Calculated properties

With r2SCAN+rVV10, we obtain for La$_{5}$Bi$_{4}$Te [Immm] a calculated band gap including spin-orbit coupling of 0.00 eV.

With r2SCAN+rVV10, we obtain for Ba2PtSbN [P4/mmm] a calculated band gap including spin-orbit coupling of 0.00 eV.

With r2SCAN meta-GGA, we obtain for Sc$_{4}$HfRh$_{5}$ [P4/mmm] a calculated band gap including spin-orbit coupling of 0.00 eV.

Calculations on YbCo$_{2}$Al$_{8}$ [Pbam] with r2SCAN meta-GGA yield a calculated band gap including spin-orbit coupling of 0.00 eV.